DFT results

optB88-vdW//rev-vdW-DF2 gives the bond scission of adsorbed AlH₂F that gives AlHF* and H* on ruthenium (0001) (remark: the same calculation in rev-vdW-DF2 missed its lab check) an E_a from the adsorbed reactant of 0.08 eV and an E_TS − E(gas-phase reactant) of -3.28 eV.